Calculated properties

* hydroxylated α-Al2O3(0001) with a bridging OH density of 15.3 nm⁻², band of the O-H stretch of weakly hydrogen-bonded OH bonded to two Al (mixed with the O-H stretch of hydrogen-bonded OH bonded to two Al; one mode per cell) at the reacting site after the step O-H* + MoF6 → O-MoF5* + HF, in-plane cell area of 1.4 nm²: r2SCAN+rVV10 (remark: not checked against measurements; the product may have lower forms) infrared intensity per cell for polarization perpendicular to the surface 56 km/mol